Computed values

[HISS] threefold-coordinated Si atom with one dangling bond and three O neighbours, near the interface between SiO2 and Si0.5Ge0.5(001) strained to the Si lattice, 3.6 Å into the amorphous SiO2 from interface 2, total charge 0, reaction: Si-H + H′2 → Si-H′ + HH′ (remark: one path at one site in one model; an end point may not be fully relaxed; the same calculation in HSE06 missed its lab check): energy of the initial state relative to the neutral passivated site alone and H2 in the gas = 0.33 eV, energy of the transition state relative to the neutral passivated site alone and H2 in the gas = 2.85 eV, energy of the final state relative to the neutral passivated site alone and H2 in the gas = 0.08 eV